Ag on Se's site in free-standing monolayer 2H-MoSe2
functional: r²SCAN+rVV10
stable charge state at midgap Fermi level: 0.00 e

an adatom of Hf on free-standing monolayer 2H-MoTe2
functional: r²SCAN+rVV10
stable charge state at midgap Fermi level: 1 e

Sn_ad on free-standing ML h-BN
functional: HSE06
stable charge state at midgap Fermi level: 0.00 e
upper limit of the stable charge-state range: 1 e
q_min (stable charge states): -1 e

adsorbed oxygen atom on freestanding single-layer MoS2 (2H phase) under a biaxial tensile strain of 4%
functional: HSE06
stable charge state at midgap Fermi level: 0.00 e
lone stable charge state: 0.00 e